Computed values

| formula | system | functional | remark | result |
|---|---|---|---|---|
| O-terminated TiN(111) with 1 ML O on the sites of the next N layer and H on 1/3 of the O atoms | reaction Mo(PhEt)2 → MoC8H10(H)* + C8H10* (addition of the surface's O-H to its PhEt ligand and its Mo, with what it took from the surface in brackets, in which further bonds part too; Mo(PhEt)2 = bis(ethylbenzene)molybdenum), 1.62 nm² cell | r2SCAN+rVV10 | - | Bader charge of the reacting H atom at the transition state 0.44 e; Bader charge of the reacting Mo atom at the transition state 1.21 e; Bader charge of the reacting C atom at the transition state -0.22 e |
| clean Cu(111) surface | reaction [C6H6N]* + Si2Cl6 → Cl* + [C6H6N]Si(SiCl3)Cl2 at a full inhibitor layer of aniline (bound by aniline → C6H6N* + ½ H2; 5.4 per nm²), 1.48 nm² cell | r2SCAN+rVV10 | not checked against measurements; a surface atom is drawn up, over an unknown barrier | reaction energy (from the separated reactants to the adsorbed products) 0.10 eV; reaction energy (from the separated reactants to the separated products) 1.02 eV |
| clean W(110) surface | reaction Y(MeCp)3 → C18H20Y* + H* (by C-H scission; Y(MeCp)3 = tris(methylcyclopentadienyl)yttrium), 1.13 nm² cell, gas at 10 Pa | transition-state theory on r2SCAN+rVV10 | this method missed its lab check on sticking probabilities; crowded by its periodic images | log10 of the reverse rate constant in s⁻¹ (250 °C) -0.2; log10 of the reaction probability per collision (250 °C) 0.0 |
| a-HfO2 slab with 6.7 surface OH per nm² | reaction O-H* + ZnEt2 → O-ZnEt* + C2H6 (ZnEt2 = diethylzinc) at a full inhibitor layer of (dimethylamino)trimethylsilane (bound by SiMe3(NMe2) + H* → SiC3H9* + C2H7N; 2.5 per nm²), less one molecule per cell,, 1.19 nm² cell | optB88-vdW//r2SCAN+rVV10 | not checked against measurements; one patch of a glass that a learned potential made | transition-state energy (relative to the separated reactants) -0.66 eV; activation barrier (from the adsorbed state) 0.31 eV; shift of the transition-state energy by the inhibitor (inhibited less uninhibited surface, each at its best site) -0.36 eV; reaction energy (from the separated reactants to the adsorbed products) -2.23 eV; reaction energy (from the separated reactants to the separated products) -1.78 eV |